Simulation summary

1. tetragonal NaBO2 (I-42d, no. 122): PBEsol (remark: doubtful) hole mass (harmonic mean over directions) 1.715 m_e
2. monoclinic GaSb4As5 (Cm, no. 8): AM05 (remark: doubtful) hole mass (harmonic mean over directions) 0.693 m_e
3. orthorhombic ordered ZnSe0.8Te0.2 (Imm2, no. 44): r²SCAN hole mass (harmonic mean over directions) 0.310 m_e, shear modulus (Hill average) 28.98 GPa, Young's modulus (Hill average) 75.12 GPa, Poisson's ratio (Hill average) 0.296, longitudinal speed of sound in a polycrystal 4.317 km/s, transverse speed of sound in a polycrystal 2.323 km/s
4. monoclinic Al4Si3GeP4 (Cm, no. 8): HSE06 hole mass (harmonic mean over directions) 0.284 m_e, shear modulus (Hill average) 54.10 GPa, Young's modulus (Hill average) 135.0 GPa, highest zone-centre vibration of the computed cell 496.8 cm⁻¹, energy of mixing from AlSiP and AlGeP in the R3m structure 8.158 meV/atom, Poisson's ratio (Hill average) 0.248
5. CuAgCdSiSe2Te2 (P1): HLE16 (remark: doubtful) hole mass (harmonic mean over directions) 0.474 m_e
6. tetragonal Tl2SBr5Cl (I4mm, no. 107): LDA (remark: doubtful) hole mass (harmonic mean over directions) 0.848 m_e
7. HgRh2O4 (Fd-3m): r²SCAN hole mass (harmonic mean over directions) 1.302 m_e
8. rhombohedral LiZnSH (R-3m, no. 166): optB88-vdW hole mass (harmonic mean over directions) 0.625 m_e